{"compound": "NbScSi2O8", "space_group": "No. 119", "system": "electron transport", "method": "r2SCAN + spin-orbit coupling", "Seebeck coefficient at 600 K (doping 1e+18 per cm³) [μV/K]": -784, "Seebeck coefficient at 600 K (doping 1e+19 per cm³) [μV/K]": -585, "Seebeck coefficient at 600 K (doping 1e+20 per cm³) [μV/K]": -387, "Seebeck coefficient at 600 K (doping 1e+21 per cm³) [μV/K]": -193}
{"compound": "MgCu2Se2", "space_group": "No. 166", "system": "electron transport", "method": "HSE06 + spin-orbit coupling", "Seebeck coefficient at 600 K (doping 1e+18 per cm³) [μV/K]": -310, "Seebeck coefficient at 600 K (doping 1e+19 per cm³) [μV/K]": -136}
{"compound": "OsSbTe", "space_group": "No. 14", "system": "p-type transport", "method": "r2SCAN + spin-orbit coupling", "remark": "The undoped crystal's own electrons and holes change the coefficient by 10 μV/K or more up to 10¹⁹ per cm³ at 900 K, and the second set's often at heavier doping and lower temperature too. Those values hang on the gap, and on giving electrons and holes the same relaxation time. r2SCAN usually makes a gap too narrow. HSE06 gives these bands a gap of 1.34 eV", "Seebeck coefficient at 600 K (doping 1e+18 per cm³) [μV/K]": 720, "Seebeck coefficient at 600 K (doping 1e+19 per cm³) [μV/K]": 524, "Seebeck coefficient at 600 K (doping 1e+20 per cm³) [μV/K]": 328, "Seebeck coefficient at 600 K (doping 1e+21 per cm³) [μV/K]": 145}
{"compound": "BeGeAs2", "space_group": "I-42d", "system": "holes", "method": "HSE06 + spin-orbit coupling", "Seebeck coefficient at 600 K (doping 1e+18 per cm³) [μV/K]": 536, "Seebeck coefficient at 600 K (doping 1e+19 per cm³) [μV/K]": 342, "Seebeck coefficient at 600 K (doping 1e+20 per cm³) [μV/K]": 169, "Seebeck coefficient at 600 K (doping 1e+21 per cm³) [μV/K]": 64}
{"compound": "ZnAgLaAs2", "space_group": "No. 156", "system": "electron transport", "method": "HSE06 + spin-orbit coupling", "Seebeck coefficient at 600 K (doping 1e+18 per cm³) [μV/K]": -612, "Seebeck coefficient at 600 K (doping 1e+19 per cm³) [μV/K]": -418, "Seebeck coefficient at 600 K (doping 1e+20 per cm³) [μV/K]": -232, "Seebeck coefficient at 600 K (doping 1e+21 per cm³) [μV/K]": -109}
{"compound": "Al4GaAgS8", "space_group": "No. 111", "system": "electron transport", "method": "HSE06 + spin-orbit coupling", "Seebeck coefficient at 600 K (doping 1e+18 per cm³) [μV/K]": -588, "Seebeck coefficient at 600 K (doping 1e+19 per cm³) [μV/K]": -395, "Seebeck coefficient at 600 K (doping 1e+20 per cm³) [μV/K]": -231, "Seebeck coefficient at 600 K (doping 1e+21 per cm³) [μV/K]": -104}
{"compound": "Ca3BN3", "space_group": "No. 123", "system": "p-type transport", "method": "HSE06 + spin-orbit coupling", "Seebeck coefficient at 600 K (doping 1e+18 per cm³) [μV/K]": 660, "Seebeck coefficient at 600 K (doping 1e+19 per cm³) [μV/K]": 462, "Seebeck coefficient at 600 K (doping 1e+20 per cm³) [μV/K]": 264, "Seebeck coefficient at 600 K (doping 1e+21 per cm³) [μV/K]": 79}
{"compound": "SrLi4N2", "space_group": "No. 141", "system": "electron transport", "method": "HSE06 + spin-orbit coupling", "Seebeck coefficient at 600 K (doping 1e+18 per cm³) [μV/K]": -430, "Seebeck coefficient at 600 K (doping 1e+19 per cm³) [μV/K]": -238, "Seebeck coefficient at 600 K (doping 1e+20 per cm³) [μV/K]": -88}